DFT results

crystal  symmetry  system  method  remark  result
InGaZnO4  P2/m  S on O's site, Ga and Zn ordered in rows, charge +1, spin 1/2, on the O site with 2 Ga and 2 Zn at a mean 2.03 Å, about Cs symmetry, nucleus: O with 1 Ga at 1.87 Å and 2 Zn at 1.99 to 2.00 Å, 2.78 Å from the atom with the most spin, mean of 2 alike  r2SCAN on HSE06 geometries  this charge is never the stable one  oxygen-17 quadrupole coupling constant (QCC) 3.58 MHz; Voronoi spin population of the atom 0.092 electrons
Si(100)-(2×1), with one OH and one H on each dimer, and every OH on the same side of the row  -  reaction Si-H* + MoO2Cl2 → Si-(MoO2Cl2·H)*, 1.18 nm² cell  optB88-vdW//r2SCAN+rVV10  r2SCAN+rVV10 missed its lab check on barriers  activation barrier relative to the adsorbed state 1.03 eV; TS energy relative to separated reactants 0.05 eV
pristine Ru(0001)  -  dicarbonyl(cyclopentadienyl)cobalt adsorbed on a full inhibitor layer of acetylacetone (enol) (bound by Hacac → C5H7O2* + ½ H2; 2.5 per nm²), 1.57 nm² periodic slab model  r2SCAN+rVV10  it binds more strongly between the inhibitors  min. d(H···H) between adsorbate and inhibitor 2.19 angstrom; z(Co, precursor) − z(top heavy atom, undisturbed layer) -0.1 angstrom; sum of the Bader net atomic charges over the adsorbed molecule -0.01 e
CuAu-ordered GaAlAs2  P-4m2  interstitial O, an ordered alloy, in the growth that favours it most, with chemical potentials relative to the elements of -4.68 eV for O  r2SCAN with HSE06 band edges  a lower state may be missing; not checked against measurements  formation energy at the VBM for charge state 0 3.15 eV; formation energy at the VBM for charge state -1 5.02 eV; formation energy at the VBM for charge state -2 5.35 eV; formation energy ΔEf with the Fermi level at the center of the bandgap 3.15 eV
gaseous CoO(OH)⁻  -  quartet, anion of: hydroxooxocobalt  ωB97X-D3(BJ)  -  harmonic wavenumber of normal mode 1 of 6 in order of increasing frequency 145 1/cm; harmonic wavenumber of normal mode 2 of 6 in order of increasing frequency 160 1/cm; harmonic wavenumber of normal mode 3 of 6 in order of increasing frequency 545 1/cm; harmonic wavenumber of normal mode 4 of 6 in order of increasing frequency 564 1/cm; harmonic wavenumber of normal mode 5 of 6 in order of increasing frequency 894 1/cm; harmonic wavenumber of normal mode 6 of 6 in order of increasing frequency 3911 1/cm
[Ga(C4H5NO4)(H2O)3]⁺ in aqueous solution  -  octahedral, singlet, ligand bound by 1 amine N and 2 carboxyl O; ligand, in any protonation state: iminodiacetate  B3LYP-D4/C-PCM with no outer waters  -  distance from the most positive H to its bonded O atom 0.974 angstrom; ZPVE 468.2 kJ/mol; coordination number of gallium 6
hydroxylated monoclinic HfO2(-111) slab with a terminal OH density of 2.3 nm⁻² and a bridging OH density of 2.3 nm⁻²  -  reaction O-H* + MoO2Cl2 → O-MoO2Cl* + HCl, A = 1.31 nm², P = 10 Pa  transition-state theory on rev-vdW-DF2//r2SCAN+rVV10  not checked against measurements; with estimated vibrations  Arrhenius activation energy for product desorption into the gas phase at 250 °C 0.28 eV; common logarithm of k_des in s⁻¹ for the volatile product at 250 °C 12.3
Cu (fcc) sigma-3 (111)[1-10] symmetric tilt grain boundary containing Ni  -  1 solute atom per 0.66 nm²  r2SCAN meta-GGA  only its sign was checked against measurements  change in ideal work of separation per segregant atom, Rice-Wang thermodynamic model, segregant at its most favourable site on either fracture surface (negative if embrittling) 0.02 eV; change in ideal work of separation per area, solute in its most stable free-surface site on either side 0.00 J/m²
the aqueous conversion of [Ce(HO2)(OH)(H2O)5]⁺ (distorted dodecahedral, doublet, ligand bound by 1 O and 1 OH, protonated at coordinated O) to [Ce(HO2)(OH)(H2O)3]⁺ (trigonal prismatic, doublet, ligand bound by 1 O and 1 OH, protonated at coordinated O)  -  balanced by liquid water; ligand, in any protonation state: peroxide  PBE0-D3(BJ)/SMD//B3LYP-D4 with no outer waters  not checked against measurements  standard Gibbs free energy change at 25 °C -8.2 kJ/mol
amorphous mixed oxide of indium, gallium and zinc in the atomic proportions 2:1:1  -  O atom (bonded to 3 In and 1 Ga at 1.86 to 2.37 Å), no defects, quench #4  r2SCAN with semicore states  such values missed their lab check; a learned potential made the glass; the sign means little, as η is near 1  ¹⁷O QCC (C_Q) 1.66 MHz
substitutional fluorine impurity (F_O) in an amorphous oxide of In and Zn in the atomic ratio 1:1  -  3-fold O site, pre-defect distances 1.87/1.95 Å to Zn and 2.03 Å to In  DD-PBE0  a learned potential made the glass; not checked against measurements; one site in one model  incorporation energy of ½F2 into the O vacancy (initial charge 0, final charge +1, Fermi energy at the CBM, negative if exothermic) -3.55 eV; incorporation energy of ½F2 into the O vacancy (initial charge +2, final charge +1, Fermi energy at the CBM, negative if exothermic) -4.33 eV
missing N atom near the SiO2-on-Si3N4 interface  -  within a-Si3N4, 4.6 Å beyond interface 1, first shell of 3 Si  HSE06 hybrid DFT  one site in one model; not converged with the cell's size; this method missed its lab check  defect effective U parameter centered on charge state +1 2.59 eV; defect effective U parameter centered on charge state 0 0.19 eV; defect effective U parameter centered on charge state -2 0.34 eV
amorphous In-Ga oxide (In:Ga = 1:1)  -  In atom (with a share of the trapped electrons; neighbours O at 2.09, 2.18, 2.24 and 2.36 Å; nearest metal In at 2.98 Å; 1.72 Å from the defect) at an O vacancy (charge 0; the missing O was bonded to 3 In; nearest metals In at 1.7 Å, In at 1.9 Å, In at 2.6 Å, Ga at 3.4 Å and Ga at 3.5 Å)  r2SCAN meta-GGA  not checked against measurements; a learned potential made the glass; with the core hole its sign may differ  initial-state In 1s core-level binding energy shift relative to the In average in the defect-free film 0.39 eV; ΔEB(In 1s, initial state) with respect to the same site in the defect-free cell 0.48 eV
third intermediate in the aqueous cleavage of the Ge-Sn bond of Ge(OH)3-SnH3 (a cluster model of GeSn) by HF2⁻  -  3 further explicit waters, etchant at 1 mol/L, associative path; at this point: with the bond broken and a new group on the center  ωB97M-V/SMD//B3LYP-D4  -  q_IAO(central Ge) 1.80 e; intrinsic atomic orbital (IAO) charge of the departing tin -0.18 e
amorphous mixed oxide of indium, gallium and zinc in the atomic proportions 1:1:4  -  Ga atom (neighbours O at 1.82, 1.83 and 1.85 Å; H at 1.68 Å; nearest metal Zn at 2.91 Å; 1.68 Å from the defect) at an O vacancy holding one H (charge +1; as H on metal; the missing O was bonded to 1 Ga and 2 Zn; nearest metals Ga at 1.7 Å, Zn at 1.9 Å, Zn at 2.9 Å, Ga at 3.4 Å and Zn at 3.4 Å)  r2SCAN meta-GGA  such values missed their lab check; a learned potential made the glass; the sign means little, as η is near 1  ⁷¹Ga QCC (C_Q) 10.0 MHz; ηQ 0.93
diamond (C)  -  Sn-vacancy complex (VC–SnC), minimum-energy geometry along the jump path  GGA-PBEsol  depends on the cell's size; the same calculation in r2SCAN missed its lab check  minimum principal component of the elastic dipole tensor, charge state -2, Fermi level at the valence band maximum (positive for expansion) 1.9 eV; P2 (principal elastic dipole components ordered P1 ≤ P2 ≤ P3, positive = expansive), q = -2, EF = E_VBM 46.3 eV; largest elastic dipole eigenvalue at charge -2, Fermi energy at the valence-band maximum (positive if the lattice expands) 46.3 eV
substitutional nitrogen impurity (N_O) in an amorphous oxide of Ga and Zn in the atomic ratio 5:1  -  in place of an O atom that was bonded to two Ga (1.90, 1.92 Å) and two Zn (2.01, 2.12 Å)  r2SCAN meta-GGA  a learned potential made the glass; not checked against measurements, and a related check on crystals missed; the RPA puts such levels lower in energy; one site in one model  (−/+) thermodynamic transition level below the conduction band edge 1.33 eV
t-ZrO2:Lu (P42/nmc) with 6.25% Lu on the cation sublattice and 1.56% charge-compensating V_O on the O sublattice  -  in-plane cell vectors of the polar phase's (111) plane scaled by -2% biaxial strain, own orientation of lowest energy, one special quasi-random Zr30Lu2O63 cell  r2SCAN+rVV10  this method missed its lab check  mean static dielectric constant at fixed strain 36.6; out-of-plane static dielectric constant (constant strain, fourfold axis ~55° from the surface normal) 44.7; lowest principal clamped static permittivity ε^S 20.2; intermediate principal static dielectric constant at constant strain 35.4; maximum principal value of the clamped static dielectric tensor (constant strain) 54.3
an extra Al atom in amorphous Al2SiO5  -  charge +3, Fermi level at mid-gap, mean over cells' lowest sites  r2SCAN+rVV10 on r2SCAN geometries  not checked against measurements; a learned potential made the glass  solution energy with bulk aluminum as the reference state -1.34 eV; incorporation energy relative to an isolated Al atom -5.08 eV
cubic In2O3  -  O interstitial (O_i), charge +1, spin 1/2, about C1 symmetry, nucleus: In with 6 O at 2.08 to 2.26 Å, 2.18 Å from the atom with the most spin  PBEsol on HSE06 geometries  -  quadrupolar coupling constant CQ of ¹¹⁵In 204 MHz; Voronoi spin population of the atom -0.002 electrons
the aqueous conversion of C3H6NO2S⁻ (singlet, protonated at thiol S) to C3H6NO2S⁻ (singlet, protonated at amine N)  -  ligand, in any protonation state: L-cysteinate  ωB97M-V/SMD//B3LYP-D4 with 12 explicit outer waters and a learned potential's vibrations  not checked against measurements; unsure by about 10 kJ/mol  standard Gibbs free energy change at 25 °C 3.0 kJ/mol
otherwise clean Si(001) 2×1 surface with one substitutional As atom dimerised with the first atom  -  reaction H* + H* → H2(g) (recombinative desorption) at neighbouring atoms of two dimers in one row (Si-H and Si-H), 2.36 nm² simulation cell  RPBE//r2SCAN+rVV10  not checked against measurements; a bare dimer is flat rather than buckled in some state  energy of reaction to the separated products 1.74 eV; reaction energy ΔE before by-product desorption, products adsorbed 1.96 eV
amorphous In-Ga-Zn oxide (In:Ga:Zn = 1:1:2)  -  O atom (bonded to 2 In and 3 Zn; to 2 In and 2 Zn without the defect; 3.31 Å from the defect) at interstitial H (charge +1; as a hydroxyl; nearest metals Zn at 2.2 Å, Zn at 2.4 Å, Zn at 2.5 Å, Ga at 2.5 Å and In at 2.7 Å)  LAK on r2SCAN geometries  such values missed their lab check; a learned potential made the glass  ¹⁷O QCC (C_Q) 1.79 MHz
Al2MgO4 spinel  -  B replacing O (BO)  r2SCAN with HSE06 band edges  a charge may not be stable; an unsure finite-size correction; the host's gap may be too narrow  (3−/2−) thermodynamic transition level above the valence band edge 7.05 eV; (3−/2−) thermodynamic transition level below the conduction band edge 0.13 eV
O in an interstitial site at the commensurate WSi2(110)/TiN(111) interface, WSi2 in its tetragonal form and TiN with Ti termination  -  solute coverage 1 atom per 0.71 nm², 4:9 coincidence cell, 0.2° rotation, TiN strained 1.2% and 0.4%  r2SCAN meta-GGA  not checked against measurements; an idealized interface, with no sites tried inside the TiN; the conductor would break within itself first  EFS^seg, bulk WSi2 interstitial site to WSi2 fracture surface (negative if bound) -4.97 eV
the first transition state in the aqueous cleavage of the Si-N bond of Si(NH2)3-NHSiH3 (a cluster model of silicon nitride) by water (helped by H2PO4⁻)  -  3 further explicit waters, etchant at 1 mol/L, associative path; at this point: Si-O forms  ωB97M-V/SMD//B3LYP-D4  -  Wiberg bond index (WBI) for the Si-N bond to the departing group 0.78; q_IAO(central Si) 1.73 e; intrinsic atomic orbital (IAO) charge of the departing nitrogen -1.21 e; Wiberg bond order (WBO) of the forming silicon–oxygen bond 0.20
SiI2 adsorbed on Ni-terminated δ-Ni2Si(100) (axes b < a < c)  -  -  r2SCAN+rVV10//rev-vdW-DF2  the same calculation in rev-vdW-DF2 missed its lab check on binding energies; a bond is so stretched that an adsorbate may be little more than its pieces  adsorption Gibbs free energy ΔG_ads(T, p) at T = 200 °C and p = 10 Pa, harmonic approximation -2.64 eV; adsorption Gibbs free energy ΔG_ads(T, p) at T = 300 °C and p = 10 Pa, harmonic approximation -2.38 eV; adsorption Gibbs free energy ΔG_ads(T, p) at T = 400 °C and p = 10 Pa, harmonic approximation -2.11 eV
pristine W(100)  -  one impact of a neutral 15 eV He atom, incident along the normal, on a line that passes 1.63 Å from W at the top and 1.06 Å from W 1.5 Å below the top, slab at 0 K  r2SCAN molecular dynamics  one trajectory, not a mean  end-of-run kinetic energy of the non-escaping atoms at t = 240 fs 3.72 eV; increase in potential energy at the end of the 240 fs run 3.53 eV; heat carried away to the surrounding material via damping during the entire 240 fs simulation 1.84 eV
amorphous TiO2 with 4.1 OH per nm²  -  reaction O-H* + Hf(NMe2)4 → O-Hf(NMe2)3* + HNMe2 (Hf(NMe2)4 = tetrakis(dimethylamido)hafnium) at a full inhibitor layer of 3-hexyne (bound by hexyne + H* → C6H11*; 2.7 per nm²), less one molecule per cell,, 1.46 nm² cell  optB88-vdW//r2SCAN+rVV10  not checked against measurements; one patch of a glass that a learned potential made; the separated products may be too high  overall energy change of reaction from isolated reactants to isolated products -1.90 eV
m-ZrO2  -  pair made of an O vacancy defect and Al replacing Zr (VO–AlZr), charge +1, on the O site with 3 Zr at 2.05 to 2.16 Å, atom: Al with 5 O at 1.82 to 2.02 Å, part of the defect  r2SCAN meta-GGA  -  ground-state partial charge on aluminum from Bader analysis 2.50 e
alpha-cristobalite SiO2(101) with 4.9 surface hydroxyls per nm² present as single silanols  -  reaction OH* + aniline → NHPh* + H2O, A = 1.63 nm², P = 10 Pa  transition-state theory on r2SCAN+rVV10  this method missed its lab check on sticking probabilities  log10 of the site-normalised net rate (s⁻¹) at 150 °C, parallel reactions not considered -11.9; log10 of the site-normalised net rate (s⁻¹) at 250 °C, parallel reactions not considered -9.9; log10 of the site-normalised net rate (s⁻¹) at 350 °C, parallel reactions not considered -8.5; log10 of the site-normalised net rate (s⁻¹) at 450 °C, parallel reactions not considered -7.5
the reaction IrH(CO)* → Ir(CO)* + H* on Ir(111)  -  -  r2SCAN+rVV10//rev-vdW-DF2  this method puts whole depositions too far uphill  reaction energy relative to isolated adsorbed species, without coadsorbate interactions 0.17 eV